Calculated properties

Si$_{2}$AsNO (P2$_{1}$) was studied in r2SCAN, where its effective mass of electrons equals 0.63 m₀.
Within r2SCAN, RbScHgBr6 (P312) is found to have an effective mass of electrons of 0.78 m₀.
Within r²SCAN+SOC, Gd$_{2}$ZrO$_{5}$ (Cmcm) is found to have an effective mass of electrons of 0.60 m₀.
MgZn$_{3}$SeTe$_{3}$ (Pmm2) was studied in HSE06, where its effective mass of electrons equals 0.15 m₀.
Within TASK, MgMnBi$_{2}$S$_{4}$Br$_{2}$ (C2/m) (remark: not the ground state; doubtful) is found to have an effective mass of electrons of 0.52 m₀.
Zr$_{2}$I$_{2}$BrCl (P1) was studied in vdW-DF3-opt1 (remark: doubtful), where its effective mass of electrons equals 0.76 m₀.
ScAsS$_{3}$ (P2$_{1}$/m) was studied in rVV10, where its effective mass of electrons equals 0.64 m₀.
GaF3 (R-3m) was studied in PBEsol, where its effective mass of electrons equals 0.39 m₀.
Within HSEsol, Ca$_{2}$ZrO$_{4}$ (Pbam) is found to have an effective mass of electrons of 0.86 m₀.
Ga$_{4}$AlPSb$_{4}$ (Imm2) was studied in r²SCAN+SOC (remark: doubtful: the gap is so narrow that the bands may be inverted), where its effective mass of electrons equals 0.05 m₀.
KSbSSe (Cm) was studied in r2SCAN, where its effective mass of electrons equals 0.24 m₀.
Within AK13, Ca6HfSe8 (Fm-3m) is found to have an effective mass of electrons of 1.02 m₀.
A 2D slab of 1T-SnSSe (2L) was studied in rev-vdW-DF2, where its effective mass of electrons equals 0.34 m₀.
Within N12, Na$_{4}$GaI$_{5}$ (C2/m) is found to have an effective mass of electrons of 0.61 m₀.
Mg$_{3}$SSe$_{2}$ (Cc) was studied in r2SCAN, where its effective mass of electrons equals 0.23 m₀.
Within LDA, CaMnCl6 (C2, no. 5) is found to have an effective mass of electrons of 1.63 m₀.
Within r2SCAN, SrSc2SnO6 (R3) is found to have an effective mass of electrons of 0.64 m₀.
lutetium tantalate (LuTaO$_{4}$) (I4$_{1}$/a) was studied in revTPSS (remark: doubtful), where its effective mass of electrons equals 2.27 m₀.
ordered Mg$_{0.5}$Cd$_{0.5}$Te (I-42d) was studied in r²SCAN+D3(BJ)+SOC, where its effective mass of electrons equals 0.16 m₀.
Within r2SCAN, Fr$_{3}$KCl$_{4}$ (Cmmm) is found to have an effective mass of electrons of 0.39 m₀.
LiCu$_{2}$TaSe$_{2}$S$_{2}$ (P2) was studied in r2SCAN (remark: doubtful), where its effective mass of electrons equals 0.99 m₀.
Y2SSeH2 (P-3m1) was studied in PBEsol, where its effective mass of electrons equals 0.27 m₀.
Within HSE06+D3, SnPt$_{2}$Se$_{6}$ (P-31m) is found to have an effective mass of electrons of 0.56 m₀.
Within r2SCAN, Zn$_{3}$Hg$_{2}$Se$_{2}$Te$_{3}$ (Imm2) is found to have an effective mass of electrons of 0.06 m₀.
KNaCa2Br6 (R3) was studied in PBEsol+D3, where its effective mass of electrons equals 0.36 m₀.
Mg$_{2}$CdZn$_{2}$Se$_{5}$ (Imm2) was studied in N12, where its effective mass of electrons equals 0.14 m₀.
MgCdHgS3 (Imm2) was studied in PBEsol, where its effective mass of electrons equals 0.13 m₀.
Within LDA, Ba$_{4}$Au$_{2}$S$_{4}$BrCl (P2/m) (remark: doubtful: the cells may differ in a second way, such as a distortion that only some of them made, so their differences needn't come from the stated change) is found to have an effective mass of electrons of 0.58 m₀.
Within TASK, CsBiSSe (R3m) is found to have an effective mass of electrons of 0.28 m₀.
Within AM05, Cd$_{3}$Zn$_{2}$S$_{3}$Te$_{2}$ (Cm) is found to have an effective mass of electrons of 0.10 m₀.
CaIn2PbBr6 (R3) was studied in PBEsol (remark: doubtful), where its effective mass of electrons equals 1.31 m₀.
Sc$_{2}$Sb$_{2}$Se$_{3}$S$_{3}$ (Pm) was studied in rVV10, where its effective mass of electrons equals 0.74 m₀.